Simulation summary

Calculations on the etch step (*O)SiF3 + HF(g) + H2O(g) → *OH + H2O(g) + SiF4(g) (HF breaking the last Si-O back bond, with H2O as the proton's relay; once the site has reacted with 2 HF) on OH-covered amorphous SiO2 (4.1 nm⁻²) (at a site where one Si atom starts bonded to F at 1.57, F at 1.57, F at 1.57, O at 1.59 Å, 1.45 nm² cell) with rev-vdW-DF2//r2SCAN+rVV10 (remark: r2SCAN+rVV10 missed its lab check on barriers; one patch of a glass that a learned potential made; one site of one small amorphous model; the surface is metastable, as it has a lower form) yield a barrier height measured from the adsorbed state of 0.60 eV, a TS energy relative to separated reactants of -0.85 eV, an Ea,reverse relative to an intermediate of 0.16 eV and an overall energy barrier, desorption included (largest energy rise from any state to any later state) of 1.34 eV.
Calculations on the reaction Si-H* + Si2H6 → Si-SiH3* + SiH4 (ligand exchange on a hydrogen-ended surface) on hydrogen-passivated Si(100)-2×1 surface with one H bonded to each dimer Si atom (1.18 nm² cell) with HSE06-D3(BJ)//r2SCAN+rVV10 (remark: not checked against measurements) yield an intrinsic activation energy (adsorbed state to transition state) of 2.25 eV, an ETS relative to the separated reactants of 1.71 eV, a ΔE‡_rev (adsorbed products → TS) of 2.33 eV and an overall activation energy (maximum energy increase from any state to any later state, including desorption) of 2.25 eV.